First-principles data

Within r²SCAN, orthorhombic Pd₃ZnO₆ [Cmmm] is found to have a shear modulus of 54 GPa and a Young's modulus of 150 GPa.
MnP-type IrSi [Pnma] was studied in r²SCAN, where its shear modulus equals 95 GPa and its Young's modulus equals 250 GPa.
monoclinic Cs₃VMo₂S₆O₂₄ [C2/m] was studied in r2SCAN+U, where its shear modulus equals 20 GPa and its Young's modulus equals 49 GPa.
orthorhombic ZrSmO₂N [Pmn2₁] was studied in r²SCAN, where its shear modulus equals 96 GPa and its Young's modulus equals 247 GPa.
monoclinic Mn₅V₃Si₁₆ [P2₁/m] was studied in r²SCAN, where its shear modulus equals 160 GPa and its Young's modulus equals 378 GPa.
Within r²SCAN, tetragonal CuSbTe [I4₁md] is found to have a shear modulus of 21 GPa and a Young's modulus of 55 GPa.
rhombohedral Ir₅Y₂B₂ [R-3m] was studied in r²SCAN, where its shear modulus equals 103 GPa and its Young's modulus equals 269 GPa.
orthorhombic SnNi₂Dy₂ [Immm] was studied in r²SCAN, where its shear modulus equals 33 GPa and its Young's modulus equals 89 GPa.
Within r2SCAN+rVV10, cubic InLiO₂ [Fd-3m] is found to have a shear modulus of 51 GPa and a Young's modulus of 133 GPa.
Within r²SCAN, monoclinic IrSiAsP [P2₁/c] is found to have a shear modulus of 106 GPa and a Young's modulus of 260 GPa.
tetragonal VO₅P [P4/n] was studied in r2SCAN+D4, where its shear modulus equals 49 GPa and its Young's modulus equals 112 GPa.
GdLuScH3O3 [Imm2] was studied in r²SCAN, where its shear modulus equals 80 GPa and its Young's modulus equals 202 GPa.
orthorhombic Dy₃SrSi₄ [Pmn2₁] was studied in r2SCAN+rVV10, where its shear modulus equals 61 GPa and its Young's modulus equals 146 GPa.
Within r²SCAN, monoclinic Sc₈BaAs₄Se₆ [P2₁/m] is found to have a shear modulus of 37 GPa and a Young's modulus of 93 GPa.
KNaSbAsF10 [P1] was studied in r2SCAN+rVV10, where its shear modulus equals 8 GPa and its Young's modulus equals 19 GPa.
Within r²SCAN, cubic Co₈N [Fm-3m] is found to have a shear modulus of 100 GPa and a Young's modulus of 261 GPa.